Simulation summary

intermetallic PtNi3CuAl3 (space group P4mm), substitutional Pd impurity at the Pt site, 1/4 substitution; OFR2 (remark: doubtful: it includes the strain energy of another functional's geometry); substitution energy E_sub 0.12 eV
NaAgIn2Te4 (space group I-4), Zn substituting for Ag, 1 in 4; DFT (LDA) (remark: doubtful: it includes the strain energy of another functional's geometry); substitution energy E_sub 0.09 eV
titanium disulfide (space group I4_1/amd), substitutional Sn impurity at the Ti site, 1/8 substitution; r²SCAN+D3(BJ)+SOC; substitution energy E_sub 3.57 eV
germanium disulfide (space group Fdd2), substitutional In impurity at the Ge site (site 1 of 2), 1/12 substitution; r²SCAN+D3(BJ) (remark: doubtful: it includes the strain energy of another functional's geometry); substitution energy E_sub 0.52 eV
Hf5TiN6 (hafnium titanium nitride) (space group P-6m2), substitutional Zr impurity at the Ti site, 1/4 substitution; PET-MAD-S 1.6 (machine-learned potential); substitution energy E_sub -0.26 eV
RbNaS (rubidium sodium sulfide) (space group P4/nmm), substitutional Cd impurity at the Na site, 1/8 substitution; OFR2; substitution energy E_sub 1.99 eV
hexagonal magnesium diboride, substitutional Sc impurity at the Mg site, 1/24 substitution; SevenNet-l3i5 (machine-learned potential); substitution energy E_sub -2.11 eV
intermetallic Sc5Al3 (space group C2/m), substitutional Ge impurity at the Al site (next to 12 Sc), 1/12 substitution; SG4 (remark: doubtful: it includes the strain energy of another functional's geometry); substitution energy E_sub -0.84 eV
TiSi2 (space group P3212), Sn substituting for Ti, 1 in 9; rMS-RPBEl (remark: doubtful: it includes the strain energy of another functional's geometry); substitution energy E_sub 3.99 eV
Y2Sc2CSb2 (space group I4/mmm), substitutional Bi impurity at the Sb site, 1/10 substitution; DFT-r2SCAN; substitution energy E_sub 0.64 eV
intermetallic CaMg6Cu6 (space group C2/m), substitutional Mn impurity at the Cu site (site 2 of 2), 1/12 substitution; DFT-PBEsol; substitution energy E_sub 0.93 eV
intermetallic BaCuBi (space group P6_3/mmc), substitutional Ge impurity at the Bi site, 1/8 substitution; r²SCAN+rVV10; substitution energy E_sub 0.71 eV
YAlCO (space group P6_3mc), substitutional As impurity at the C site, 1/8 substitution; PET-OMat-S+D3(BJ) (machine-learned potential); substitution energy E_sub 0.08 eV
Nb2TiC3 (niobium titanium carbide) (space group C2/m), substitutional N impurity at the C site (site 1 of 2), 1/18 substitution; DFT-r2SCAN; substitution energy E_sub -1.38 eV
Hg3AsS4Br (space group P6_3mc), substitutional Bi impurity at the Hg site, 1/12 substitution; DFT-PBEsol (remark: doubtful); substitution energy E_sub 0.93 eV
TiCoGe (space group P31m), Ru substituting for Ge (next to 3 Co and 6 Ti), 1 in 9; DFT-HSE06 (remark: doubtful: it includes the strain energy of another functional's geometry); substitution energy E_sub 1.40 eV